{"compound": "GaGeSb", "space_group": "P-3m1", "method": "LAK", "electronic density of states near the Fermi level (within about 0.2 eV) [states/eV per atom]": 0.043}